Calculated properties

DFT-PBEsol predicts that a (11-20)-oriented surface of CSi3 (No. 160) (5.0 Å thick) has a surface energy of 1.18 J/m2.

PET-OMat-S (machine-learned potential) gives a (100)-oriented surface of ZrTiN2 (No. 59) (7.7 Å thick) a surface energy of 2.10 J/m2.

DFT-PBE gives ZrTiSi2 (No. 26) a density of states within about 0.4 eV of the Fermi level of 0.367 states/eV per atom.

WC predicts that a B_N center (next to 3 Ti and 3 W) in Ti2TaWN4 (No. 156) (substitution level 1/16) (remark: doubtful: it includes the strain energy of another functional's geometry) has a substitution energy of 2.26 eV.